- ordered Sr0.75Ca0.25S (Cmmm), neutral missing S atom: r2SCAN M_tot(with vacancy) − M_tot(pristine) 0.00 Bohr magnetons
- As3Cd2PSi2 (C2), neutral missing Cd atom: r²SCAN+rVV10 M_tot(with vacancy) − M_tot(pristine) 0.00 Bohr magnetons